Simulation summary

Compound, Symmetry, Theory, Mean density of states in a window of roughly ±0.2 eV centred on E_F [states/eV per atom]
W2Mo5, C2/m, WC, 0.575
HfZrNi6, P-6m2, PW91, 0.258